Computed values

Calculations on the reaction CHCHCHCHCH* + O* → CHCHCHCHC* + OH* on Ru(0001) with optB88-vdW//rev-vdW-DF2 (remark: not checked against measurements) yield a reaction energy for separately adsorbed reactants and products of 0.23 eV.